Computed values

a-InGaZnO (In:Ga:Zn = 1:4:1), Ga atom (bonded to 4 O; 2.57 Å from the defect) at interstitial H (charge -1; as a hydroxyl; nearest metals Zn at 2.4 Å, Ga at 2.5 Å, Zn at 2.6 Å, Ga at 2.6 Å and In at 3.1 Å) by LAK on r²SCAN geometries (remark: such values missed their lab check; a learned potential made the glass; metals trap two of the electrons, and in HSE06 such forms are almost never as stable as charge +1; includes a lasting rearrangement of the glass; the sign means little, as η is near 1) → ⁷¹Ga NMR quadrupolar coupling parameter C_Q 16.6 MHz
a-InGaZnO (In:Ga:Zn = 2:3:1), Ga atom (bonded to 4 O; 3.83 Å from the defect) at an O vacancy holding one H (charge -1; as H on metal; the missing O was bonded to 1 In, 2 Ga and 1 Zn; nearest metals Ga at 1.6 Å, Ga at 1.8 Å, Zn at 2.5 Å, In at 2.8 Å and Ga at 3.3 Å) by r²SCAN (remark: such values missed their lab check; a learned potential made the glass; metals trap two of the electrons, and in HSE06 such forms are almost never as stable as charge +1) → ⁷¹Ga NMR quadrupolar coupling parameter C_Q -22.6 MHz, EFG tensor asymmetry 0.72